Computed values

| Formula | Space group | Functional | Remark | Highest Γ-point phonon frequency [1/cm] |
|---|---|---|---|---|
| SrAsP2 | P-1, No. 2 | PBEsol | without LO-TO splitting | 437 |
| UCd2O5 | C2/c, No. 15 | r2SCAN | without LO-TO splitting | 719 |